Computed values

## TaCuRb2S4 [Fddd, #70], neutral rubidium vacancy, 32 atoms/cell
BEEF-vdW results
net spin moment of the cell: 1.002 μB
largest spin moment on one atom: 0.104 μB

## CuScBaSe3 [P21/m, #11]
DFT (PBEsol) results
remark: doubtful
electron effective mass: 0.50 m_e

## Ti2Sr2As2OF2 [I4/mmm, #139], (100)-oriented surface, 6.0-Å-thick slab
r2SCAN meta-GGA results
mean distance to the nearest neighbour: 2.299 Å
distance between the film's outermost nuclei: 4.267 Å
shortest distance between two atoms: 1.942 Å

## Ir2SbAsTe2 [P21, #4]
MACE-MPA-0 (machine-learned potential) results
formation energy: -0.41 eV/atom

## ScCdMgLiTe4 [C2, #5]
PET-OMat-S (machine-learned potential) results
energy of mixing from LiCd2ScTe4 and LiMg2ScTe4 in the I-42m structure: 0.464 meV/atom

## Nb2GaScO8 [P-1, #2]
CAM-B3LYP results
calculated band gap: 8.09 eV

## biphosphammite (H6PNO4), silicon atom occupying a nitrogen lattice site, 1/4 substitution
r2SCAN meta-GGA results
mean distance from the doped site to its 4 nearest neighbours: 1.474 Å
change in volume per atom: 13.06 %

## Sn2FeSr2BaO9 [P-3m1, #164]
DFT (PBEsol) results
formation energy: -2.20 eV/atom

## HfTi3CN3 [Amm2, #38], neutral nitrogen vacancy (next to 1 Hf and 5 Ti), 32 atoms/cell
r2SCAN meta-GGA results
density of states within about 0.4 eV of the Fermi level: 0.364 states/eV per atom

## WNbSi3C5 [P3m1, #156], tantalum atom occupying a niobium lattice site, 1/4 substitution
DFT (PBEsol) results
lattice constant a: 3.133 Å
lattice constant c: 13.51 Å
mean distance from the doped site to its 4 nearest neighbours: 2.075 Å
change in volume per atom: 0.031 %

## Tl2ZnF4 [I4/mmm], (100) surface, 6.2 Å film
DFT-LDA results
surface energy: 0.45 J/m2

## rocksalt potassium bromide, (001)-oriented surface, 13.1-Å-thick slab
r2SCAN meta-GGA results
share of 589 nm light that the free film absorbs: 0.000 %
share of 193 nm light that the free film absorbs: 3.839 %

## Sn4AuPdAg [P2/m, #10]
DFT-LDA results
density of states within about 0.4 eV of the Fermi level: 0.389 states/eV per atom

## gallium sesquiselenide (Ga2Se3) [C2/m, #12], neutral selenium vacancy (site 1 of 3), in the gallium-rich limit, using a cell of 30 atoms
DFT-LDA results
remark: doubtful: it includes the strain energy of another functional's geometry
formation energy: 1.48 eV

## Mn2AlO6, (10-10) film, about 8 Å thick (on the ordered crystal's own axes), with Fe for the outermost Mn
HSE06 hybrid DFT results
remark: doubtful
ionization potential: 7.48 eV

## CdHg2STe2 [Cm], Zn substituting for Cd, 1 in 6
r2SCAN meta-GGA results
substitution energy: -0.04 eV